Calculated properties

| Formula | Space group | Functional | Result |
|---|---|---|---|
| C24H22CuN4O4 | P-1 | HSE06 hybrid DFT | calculated lowest direct bandgap 3.14 eV |
| Co3CrMg2S8 | R-3m | r2SCAN meta-GGA | dE_g/dP -6.3 meV/GPa; calculated hydrostatic deformation potential of the gap (dE_g/dlnV) 0.63 eV; calculated derivative of the smallest direct gap with respect to ln V 0.54 eV; slope of ln(magnetic moment) vs. ln(volume) 0.32; bulk modulus 100 GPa |
| AlMg | Cmcm | r2SCAN meta-GGA | ΔHf 0.0 eV per atom |
| Li2AgSbS4 | I-4 | r2SCAN meta-GGA | E_above_hull 10 meV atom⁻¹; crystal binding energy relative to isolated atoms 3.27 eV per atom; mass per unit volume 3.40 g cm⁻³; DFT+SOC formation energy -0.714 eV per atom |
| CoFe4La2O15Sr3 | R-3m | HSE06 hybrid DFT | calculated E_gap 0.0 eV |
| Co2InLa6 | Immm | r2SCAN meta-GGA | N(EF) 1.03 per eV per atom |
| Ge2AsTe3 | Immm | r²SCAN+rVV10 | CIELAB lightness L* 94; CIE a* 0.00; CIE 1976 b* coordinate 0.00; CIELAB chroma C* 0.00 |
| CsGaO6Se2 | C2/m | r2SCAN meta-GGA | mass per unit volume 4.53 g cm⁻³ |